When Ho₃WB₇ (holmium tungsten boride) (Cmcm, no. 63) is calculated with r2SCAN, the mean Bader charge (Ho) is 1.55 e, the mean Bader charge (W) is 0.87 e and the mean Bader charge (B) is -0.79 e.

We ran r2SCAN on WCr2 (Fd-3m) and found that its mean Bader charge (W) is -0.08 e and its mean Bader charge (Cr) is 0.04 e.

We ran r2SCAN on BF₅Li₂ (I4₁/amd, no. 141) and found that its mean Bader charge (Li) is 0.92 e, its mean Bader charge (B) is 2.53 e and its mean Bader charge (F) is -0.87 e.

When K₂Zn₅P₄ (potassium zinc phosphide) (Cmcm, no. 63) is calculated with r2SCAN, the mean Bader charge (K) is 0.78 e, the mean Bader charge (Zn) is 0.62 e and the mean Bader charge (P) is -1.16 e.

We ran r2SCAN on Ag₅HgO₆Sb (P3̄1c, no. 163) and found that its mean Bader charge (Ag) is 0.55 e, its mean Bader charge (Hg) is 1.09 e, its mean Bader charge (Sb) is 3.00 e and its mean Bader charge (O) is -1.14 e.

We ran r2SCAN on Mn₃RhPt₄ intermetallic (Cmmm, no. 65) and found that its mean Bader charge (Mn) is 0.99 e, its mean Bader charge (Rh) is -0.12 e and its mean Bader charge (Pt) is -0.71 e.

When RuPdPt₂ intermetallic (P4/mmm, no. 123) is calculated with r2SCAN, the mean Bader charge (Ru) is 0.43 e, the mean Bader charge (Pd) is 0.06 e and the mean Bader charge (Pt) is -0.24 e.

When V4Rh5Cu (P4/mmm) is calculated with r2SCAN, the mean Bader charge (V) is 1.09 e, the mean Bader charge (Rh) is -0.90 e and the mean Bader charge (Cu) is 0.14 e.

When Hf₂VGa₂ intermetallic (P4/mbm, no. 127) is calculated with r2SCAN, the mean Bader charge (Hf) is 1.33 e, the mean Bader charge (V) is 0.43 e and the mean Bader charge (Ga) is -1.54 e.

When BaSrMgAg intermetallic (F4̄3m, no. 216) is calculated with r2SCAN, the mean Bader charge (Ba) is 0.97 e, the mean Bader charge (Sr) is 1.19 e, the mean Bader charge (Mg) is -0.77 e and the mean Bader charge (Ag) is -1.39 e.

We ran r²SCAN+rVV10 on C₁₀H₁₈O₅ (C2, no. 5) and found that its mean Bader charge (C) is 0.39 e, its mean Bader charge (H) is 0.10 e and its mean Bader charge (O) is -1.15 e.

When Sr₆MgW₄O₁₈ (strontium magnesium tungsten oxide) (P1, no. 1) is calculated with r²SCAN+U, the mean Bader charge (Sr) is 1.65 e, the mean Bader charge (Mg) is 1.74 e, the mean Bader charge (W) is 2.94 e and the mean Bader charge (O) is -1.30 e.